Relaxed structures from a DFT study of B on C's site next to interstitial F in SiC (P63mc); 4H polytype

They can include metastable forms, forms that only their symmetry keeps from distorting, and reference structures, such as a clean host or a free molecule. Many lattices were held, and may come from another functional. Learned potentials proposed many of the starting structures, and made any amorphous part.

A supercell with the defect (1 B, 47 C, 1 F and 48 Si atoms, charge +1, net moment 1 μB), relaxed in r2SCAN:
97
Lattice="9.2337 5.3311 0 -9.2337 5.3311 0 0 5.3311 10.0772" pbc="T T T"
Si -1.539 2.67 0.003
Si -6.162 5.33 0
Si -3.088 5.346 -0.001
Si 0.012 5.342 0
Si 3.084 5.33 -0.001
F -1.539 8.457 0.953
C -1.54 2.665 1.894
C 1.533 2.654 1.887
C -6.162 5.325 1.889
C -3.087 5.325 1.894
C 0.015 5.311 1.893
C 3.082 5.325 1.888
C 6.155 5.326 1.895
C -4.646 7.999 1.879
C 1.567 7.997 1.877
C 4.624 7.991 1.886
C -0.007 10.65 1.896
B -1.531 7.934 2.291
Si 0.002 1.787 2.521
Si -4.629 4.432 2.518
Si -1.537 4.449 2.528
Si 1.551 4.427 2.517
Si 4.611 4.436 2.529
Si -6.17 7.1 2.511
Si 3.091 7.103 2.51
Si 6.151 7.121 2.52
Si 1.541 9.763 2.528
Si -3.21 7.07 2.635
Si 0.13 7.055 2.626
Si -1.549 9.953 2.697
C -1.538 4.445 4.424
C 1.542 4.434 4.407
C -6.149 7.1 4.402
C 3.073 7.1 4.401
C 6.154 7.106 4.418
C -4.62 9.766 4.422
C 1.543 9.764 4.421
C 4.615 9.767 4.407
C 0.003 12.437 4.418
C -3.113 7.096 4.495
C 0.037 7.095 4.494
C -1.54 9.809 4.525
Si -3.087 5.326 5.046
Si 0.012 5.326 5.046
Si 3.072 5.33 5.036
Si -7.678 7.99 5.016
Si 4.6 7.99 5.015
Si 7.695 7.996 5.034
Si 3.083 10.66 5.036
Si -4.635 7.997 5.073
Si -1.537 7.983 5.074
Si 1.557 7.995 5.071
Si -3.112 10.672 5.069
Si 0.034 10.671 5.067
C 0.004 5.347 6.91
C -4.624 8.003 6.948
C 1.546 8.003 6.948
C 4.586 7.986 6.887
C -6.162 10.664 6.925
C -3.1 10.657 6.935
C 0.02 10.656 6.934
C 3.083 10.664 6.925
C 6.15 10.678 6.91
C 1.568 13.316 6.887
C -1.539 7.997 6.95
C -1.54 13.328 6.955
Si 6.08 8.917 7.465
Si -1.54 11.495 7.505
Si 0.074 14.249 7.465
Si -1.54 6.215 7.555
Si 1.541 6.227 7.561
Si -6.153 8.892 7.561
Si -3.084 8.881 7.573
Si 0.005 8.88 7.572
Si 3.073 8.892 7.561
Si -4.633 11.556 7.557
Si 1.552 11.555 7.557
Si 4.612 11.558 7.561
C 6.083 8.914 9.312
C 0.072 14.245 9.311
C -1.538 11.534 9.405
C 1.546 11.554 9.449
Si -1.538 13.355 9.417
C -1.54 6.219 9.451
C 1.534 6.224 9.457
C -6.155 8.889 9.453
C -3.076 8.897 9.464
C -0.002 8.894 9.463
C 3.076 8.889 9.455
C -4.626 11.555 9.45
C 4.619 11.556 9.456
Si -0.003 5.328 10.055
Si -4.614 8.001 10.075
Si 1.537 7.999 10.075
Si 4.613 7.995 10.058
Si 6.157 10.66 10.055
Si 1.543 13.325 10.056

A supercell with the defect (1 B, 47 C, 1 F and 48 Si atoms, charge +1, net moment 1 μB), relaxed in HSE06:
97
Lattice="9.2337 5.3311 0 -9.2337 5.3311 0 0 5.3311 10.0772" pbc="T T T"
Si -1.539 2.671 0.002
Si -6.162 5.33 0
Si -3.089 5.345 0
Si 0.012 5.342 0
Si 3.084 5.33 -0.001
F -1.538 8.465 0.966
C -1.54 2.666 1.894
C 1.533 2.655 1.886
C -6.162 5.325 1.889
C -3.089 5.322 1.895
C 0.015 5.313 1.894
C 3.082 5.325 1.888
C 6.154 5.326 1.895
C -4.647 7.999 1.879
C 1.569 7.997 1.877
C 4.623 7.99 1.886
C -0.004 10.652 1.895
B -1.534 7.925 2.285
Si 0.004 1.789 2.52
Si -4.628 4.43 2.517
Si -1.538 4.45 2.528
Si 1.551 4.426 2.517
Si 4.611 4.434 2.53
Si -6.17 7.1 2.51
Si 3.092 7.102 2.51
Si 6.151 7.122 2.519
Si 1.543 9.763 2.529
Si -3.213 7.065 2.635
Si 0.136 7.055 2.63
Si -1.545 9.97 2.696
C -1.538 4.445 4.424
C 1.542 4.434 4.408
C -6.149 7.099 4.402
C 3.073 7.1 4.401
C 6.154 7.105 4.417
C -4.62 9.765 4.422
C 1.543 9.764 4.421
C 4.615 9.766 4.408
C 0.003 12.436 4.417
C -3.114 7.095 4.496
C 0.038 7.095 4.495
C -1.539 9.806 4.521
Si -3.088 5.325 5.046
Si 0.012 5.325 5.046
Si 3.072 5.329 5.036
Si -7.678 7.989 5.015
Si 4.6 7.989 5.014
Si 7.695 7.996 5.034
Si 3.083 10.66 5.036
Si -4.636 7.996 5.073
Si -1.538 7.981 5.071
Si 1.558 7.995 5.072
Si -3.112 10.671 5.068
Si 0.034 10.671 5.066
C 0.004 5.347 6.91
C -4.624 8.003 6.949
C -1.539 7.997 6.949
C 1.546 8.003 6.949
C 4.586 7.985 6.887
C -6.162 10.664 6.925
C -3.1 10.656 6.934
C 0.02 10.656 6.934
C 3.082 10.664 6.925
C 6.15 10.678 6.911
C 1.568 13.316 6.888
C -1.54 13.328 6.954
Si 6.081 8.916 7.464
Si -1.54 11.496 7.505
Si 0.072 14.248 7.464
Si -1.54 6.216 7.555
Si 1.541 6.227 7.56
Si -6.154 8.892 7.561
Si -3.084 8.881 7.572
Si 0.004 8.881 7.571
Si 3.074 8.892 7.561
Si -4.633 11.555 7.557
Si 1.551 11.555 7.557
Si 4.612 11.558 7.56
C 6.085 8.913 9.314
C 0.07 14.245 9.313
C -1.539 11.535 9.406
C 1.546 11.554 9.449
Si -1.538 13.357 9.426
C -1.54 6.219 9.451
C 1.534 6.225 9.457
C -6.155 8.889 9.453
C -3.076 8.897 9.463
C -0.003 8.895 9.462
C 3.076 8.889 9.454
C -4.626 11.555 9.45
C 4.619 11.556 9.456
Si -0.002 5.33 10.054
Si -4.615 8.002 10.074
Si 1.537 8 10.074
Si 4.611 7.995 10.058
Si 6.157 10.662 10.054
Si 1.544 13.325 10.056

A supercell with the defect (1 B, 47 C, 1 F and 48 Si atoms, charge +1, net moment 1 μB), relaxed in PBEsol:
97
Lattice="9.2337 5.3311 0 -9.2337 5.3311 0 0 5.3311 10.0772" pbc="T T T"
Si -1.539 2.668 0.003
Si -6.163 5.329 0
Si 0.012 5.34 -0.001
Si 3.084 5.33 -0.001
F -1.558 8.459 0.946
C -1.54 2.664 1.895
C 1.534 2.651 1.887
C -6.162 5.324 1.889
C -3.083 5.328 1.894
C 0.017 5.305 1.892
C 3.083 5.324 1.888
C 6.153 5.329 1.896
C -4.643 8 1.877
C 1.568 7.996 1.874
C 4.625 7.992 1.887
C -0.009 10.648 1.898
B -1.525 7.956 2.292
Si 0 1.783 2.522
Si -4.629 4.434 2.518
Si -1.536 4.448 2.528
Si 1.551 4.425 2.517
Si 4.612 4.437 2.53
Si -6.168 7.099 2.51
Si 3.089 7.103 2.509
Si 6.152 7.12 2.521
Si 1.539 9.762 2.528
Si -3.206 7.073 2.636
Si 0.126 7.051 2.62
Si -1.555 9.942 2.707
C -1.537 4.444 4.424
C 1.542 4.435 4.407
C -6.146 7.1 4.4
C 3.071 7.1 4.398
C 6.155 7.107 4.419
C -4.62 9.766 4.422
C 1.544 9.764 4.42
C 4.616 9.768 4.406
C 0.003 12.437 4.419
C -3.111 7.099 4.495
C 0.035 7.098 4.492
C -1.54 9.815 4.54
Si -3.085 5.326 5.044
Si 0.012 5.327 5.044
Si 3.072 5.33 5.036
Si -7.676 7.99 5.014
Si 4.599 7.989 5.012
Si 7.696 7.995 5.038
Si 3.084 10.661 5.036
Si -4.635 7.998 5.073
Si -1.535 7.987 5.072
Si 1.558 7.995 5.07
Si -3.113 10.674 5.073
Si 0.036 10.672 5.069
C 0.004 5.349 6.909
C -4.624 8.003 6.949
C 1.546 8.002 6.948
C 4.583 7.984 6.884
C -6.163 10.664 6.925
C -3.105 10.656 6.939
C 0.025 10.655 6.936
C 3.084 10.663 6.925
C 6.151 10.682 6.908
C 1.571 13.315 6.886
C -1.539 7.997 6.951
C -1.54 13.328 6.963
Si 6.075 8.919 7.459
Si -1.54 11.489 7.504
Si 0.077 14.251 7.462
Si -1.54 6.216 7.557
Si 1.54 6.227 7.562
Si -6.153 8.893 7.562
Si -3.084 8.88 7.574
Si 0.005 8.879 7.573
Si 3.073 8.892 7.562
Si -4.635 11.556 7.559
Si 1.554 11.555 7.559
Si 4.613 11.558 7.561
C 6.078 8.916 9.308
C 0.076 14.246 9.312
C -1.537 11.527 9.404
Si -1.538 13.352 9.393
C -1.541 6.218 9.453
C 1.533 6.223 9.458
C -6.154 8.889 9.453
C -3.076 8.896 9.465
C -0.002 8.892 9.463
C 3.075 8.888 9.455
C -4.626 11.555 9.452
C 1.546 11.553 9.45
C 4.619 11.556 9.457
Si -0.004 5.326 10.06
Si -4.614 8.001 10.075
Si 1.537 7.998 10.075
Si 4.613 7.996 10.057
Si -3.087 10.676 10.076
Si 6.156 10.659 10.058
Si 1.543 13.326 10.057

A supercell with the defect (1 B, 47 C, 1 F and 48 Si atoms, charge +1, net moment 1 μB), relaxed in RPBE:
97
Lattice="9.2337 5.3311 0 -9.2337 5.3311 0 0 5.3311 10.0772" pbc="T T T"
Si -1.539 2.669 0.003
Si -6.162 5.33 0
F -1.549 8.443 0.949
C -1.54 2.665 1.895
C 1.533 2.653 1.887
C -6.162 5.325 1.889
C -3.083 5.328 1.893
C 0.015 5.31 1.891
C 3.082 5.325 1.887
C 6.153 5.328 1.895
C -4.644 8 1.877
C 1.566 7.997 1.874
C 4.624 7.992 1.887
C -0.007 10.649 1.897
B -1.528 7.947 2.309
Si 0 1.784 2.522
Si -4.628 4.435 2.517
Si -1.537 4.45 2.528
Si 1.55 4.427 2.516
Si 4.612 4.437 2.529
Si -6.169 7.1 2.51
Si 3.089 7.104 2.509
Si 6.152 7.12 2.521
Si 1.54 9.763 2.528
Si -3.21 7.072 2.639
Si 0.129 7.053 2.628
Si -1.552 9.944 2.703
C -1.537 4.445 4.424
C 1.542 4.435 4.406
C -6.147 7.1 4.4
C 3.072 7.1 4.398
C 6.155 7.107 4.419
C -4.621 9.766 4.421
C 1.544 9.764 4.42
C 4.616 9.768 4.406
C 0.003 12.437 4.419
C -3.113 7.098 4.498
C 0.037 7.096 4.497
C -1.54 9.812 4.537
Si -3.086 5.325 5.045
Si 0.012 5.326 5.046
Si 3.072 5.33 5.036
Si -7.677 7.989 5.013
Si 4.599 7.989 5.011
Si 7.696 7.995 5.037
Si 3.084 10.661 5.036
Si -4.636 7.998 5.074
Si -1.536 7.985 5.073
Si 1.559 7.996 5.072
Si -3.113 10.673 5.07
Si 0.036 10.672 5.067
C 0.003 5.35 6.909
C 1.546 8.003 6.95
C 4.583 7.984 6.884
C -6.163 10.664 6.925
C -3.104 10.655 6.936
C 0.025 10.655 6.935
C 3.084 10.664 6.925
C 6.151 10.682 6.909
C 1.571 13.315 6.885
C -4.624 8.004 6.95
C -1.539 7.997 6.952
C -1.54 13.328 6.963
Si 6.075 8.92 7.46
Si -1.54 11.487 7.502
Si 0.078 14.251 7.461
Si -1.54 6.216 7.558
Si 1.54 6.227 7.562
Si -6.154 8.893 7.562
Si -3.084 8.881 7.574
Si 0.005 8.88 7.574
Si 3.074 8.893 7.562
Si -4.635 11.556 7.559
Si 1.553 11.555 7.558
Si 4.612 11.559 7.562
C 6.077 8.917 9.309
C 0.077 14.248 9.31
C -1.538 11.526 9.401
C 1.546 11.554 9.449
Si -1.538 13.352 9.387
C -1.54 6.218 9.453
C 1.534 6.224 9.458
C -6.155 8.889 9.453
C -3.076 8.896 9.465
C -0.002 8.893 9.464
C 3.075 8.889 9.455
C -4.626 11.555 9.45
C 4.619 11.557 9.457
Si -0.003 5.328 10.058
Si -4.614 8.002 10.075
Si 1.537 7.999 10.075
Si 4.613 7.996 10.057
Si -3.087 10.677 10.075
Si 0.011 10.673 10.076
Si 3.084 10.662 10.076
Si 6.156 10.66 10.057
Si 1.543 13.326 10.056
